Calculated properties

| compound | case | method | ionization potential [eV] |
|---|---|---|---|
| CoCrS2Br2 | sheet, +2% uniaxial strain along a shortest lattice vector | r2SCAN | 6.2 |